DFT-r2SCAN predicts that CrRu$_{2}$Pt$_{3}$ (Amm2, #38) (remark: doubtful) has an energy of mixing from CrRu5 and CrPt5 in the P-62m structure of 59.53 meV/atom.